Calculated properties

compound; symmetry; case; experimental value; method; remark; result
molybdenum mononitride; P63/mmc, No. 194; -1.5% equibiaxial strain in (11-20); -; DFT (PBEsol); -; "density of states within about 0.2 eV of the Fermi level 0.368 states/eV per atom; energy relative to the unstrained cell 11.27 meV/atom; mean in-plane stress, positive in tension -12.50 GPa"
Ti-Rh compound Ti7Rh6; R-3m, No. 166; -; -; DFT (PBEsol); -; formation energy -0.6 eV/atom
BaCuTe2; P4/nmm; +1% biaxial strain in the (001) plane, other dimensions held; -; v2-sregTM; -; density of states within about 0.2 eV of the Fermi level 0.253 states/eV per atom
C20H16Br4InS8Se8; P-1, No. 2; at p = 2 GPa; -; rVV10; -; volume 14 Å³/atom
Nb4Ru5Ag; C2/m; -; -; AM05; -; density of states within about 0.2 eV of the Fermi level 0.619 states/eV per atom
zirconium copper phosphide (Zr6CuP2); P-62m, No. 189; -; -; DFT (PBEsol); -; "elastic constant C33 205.3 GPa; elastic constant C44 81.58 GPa; Poisson's ratio (Hill average) 0.288; longitudinal speed of sound in a polycrystal 5.777 km/s; transverse speed of sound in a polycrystal 3.151 km/s; elastic Debye temperature 397.1 K"
MgIrRuNiC; Pmmm, No. 47; -; -; DFT (LDA); -; bulk modulus 243 GPa
potassium magnesium bismuth fluoride (KMgBiF6); P312, No. 149; at p = 3 GPa; -; rSCAN; -; mean electron effective mass 1.38 m_e
Ru-Cu-Co compound Ru3Cu2Co7; P3m1, No. 156; -; -; BEEF-vdW; -; net magnetic moment 0.8 μB/atom
KScBi2O6; R3; -; -; DFT (r2SCAN); -; bulk modulus 107 GPa
AgCoRhF6; P312; -; -; rSCAN; doubtful: it includes the strain energy of another functional's geometry; formation energy -1.8 eV/atom
strontium bismuth oxide (SrBi2O4); C2/m, No. 12; -2% equibiaxial strain in (100); -; r2SCAN+D3(BJ); -; volume 17 Å³/atom
ordered Sn0.5Ge0.25Si0.25; R3m, No. 160; -; -; DFT (PBEsol); -; volume 28 Å³/atom
ordered Ge0.125Si0.875; R-3m, No. 166; -; -; vdW-DF3-opt2; -; density of states within about 0.2 eV of the Fermi level 0.455 states/eV per atom
lanthanum gallium nitride (LaGaN2); P3121, No. 152; -; -; DFT (PBEsol); -; hole mass (harmonic mean over directions) 1.261 m_e
Ga2PAs; P4/mmm; -; -; vdW-DF3-opt2; -; "density of states within about 0.2 eV of the Fermi level 0.495 states/eV per atom; mean Fermi velocity 7.591 10⁵ m/s"
face-centered cubic antimony; -; -; Sb (amorphous): band gap = 0.1 eV; GW (G0W0@PBEsol); -; calculated band gap 0.0 eV
Hg2GeTe4; I-4; -1% biaxial strain in the (100) plane; -; hybrid DFT (HSE06); -; volume 33 Å³/atom
C8H8N2O2; C2/c, No. 15; -; -; PBEsol+D3(BJ); -; mean electron effective mass 2.34 m_e
GaAl2B2P5; R3m; on the lattice of GaAl2B2As5; -; DFT (r2SCAN); -; calculated smallest direct gap 1.014 eV
Co5Al; P4/mmm; -; -; DFT (PBEsol); -; net magnetic moment 1.2 μB/atom
Pt3Ni4; C2/m; -; -; mBEEF; -; net magnetic moment 0.6 μB/atom
Sb2STe2; Cm, No. 8; -; -; DFT (r2SCAN); doubtful: it includes the strain energy of another functional's geometry; formation energy -0.1 eV/atom
Ca-Ag-Al compound CaAg2Al; P63/mmc, No. 194; -; -; DFT (r2SCAN); -; "density 5.479 g/cm³; mean distance to the nearest neighbour 2.796 Å; lattice constant a 4.554 Å; lattice constant c 9.542 Å; mean distance from the Ag site to its 10 nearest neighbours 2.945 Å"
lutetium titanium tantalum oxide (LuTiTaO6); P-31c, No. 163; -; -; SevenNet-0 (machine-learned potential); -; bulk modulus 157 GPa
ordered MgGe0.5Si0.5O3; Cc, No. 9; uniaxial strain ε = -2.4% along [001]; -; MACE-MPA-0 (machine-learned potential); -; "energy relative to the unstrained cell 3.762 meV/atom; uniaxial stress, positive in tension -4.594 GPa"
Al4BAs4Sb; R3m, No. 160; -; -; MACE-MPA-0 (machine-learned potential); -; "elastic constant C44 28.44 GPa; Poisson's ratio (Hill average) 0.326; Vickers hardness (empirical estimate) 4.635 GPa; longitudinal speed of sound in a polycrystal 5.485 km/s; transverse speed of sound in a polycrystal 2.789 km/s; elastic Debye temperature 328.5 K"
HfCr2AlC2; P63/mmc; -; -; DFT (r2SCAN); -; "density 7.491 g/cm³; mean distance to the nearest neighbour 2.182 Å; lattice constant a 3.070 Å; lattice constant c 18.12 Å; mean distance from the Hf site to its 6 nearest neighbours 2.294 Å"
Ag-Rh compound AgRh7; R-3m, No. 166; -; -; DFT (PBEsol); -; volume 14 Å³/atom
Ru-Rh-In compound RuRh2In3; P4/mmm, No. 123; -; -; MACE-MPA-0 (machine-learned potential); without LO-TO splitting; highest zone-center phonon frequency 175 cm-1
cobalt zinc boride (Co3Zn2B2); Cmmm, No. 65; ferromagnetic configuration; -; DFT (r2SCAN); -; "density of states within about 0.4 eV of the Fermi level 0.388 states/eV per atom; spin polarisation near the Fermi level -19.92 %; largest spin moment on one atom 1.586 μB"
barium gold phosphide (BaAuP); P-6m2, No. 187; uniaxial strain ε = +1.5% along [0001]; -; LDA (VWN); -; density of states within about 0.2 eV of the Fermi level 0.178 states/eV per atom